{"compound": "NbPS", "space_group": "Immm", "system": "(001) surface, t_film = 11.9 Å", "method": "PBEsol", "work function [eV]": 5.07}
{"compound": "titanium monosilicide", "system": "(010)-cut slab, thickness ~12 Å, Ta replacing the outermost Ti atoms", "method": "PBEsol", "work function [eV]": 3.97}
{"compound": "zirconium mononitride", "space_group": "P63/mmc", "system": "(10-10) surface, t_film = 8.2 Å", "method": "r2SCAN", "work function [eV]": 3.61, "expt.": "ZrN (Fm-3m): work function = 3.9 eV"}
{"compound": "ordered Hf0.2Zr0.8N", "space_group": "I4/m", "system": "(001) surface, t_film = 4.5 Å", "method": "vdW-DF-C09", "work function [eV]": 2.04}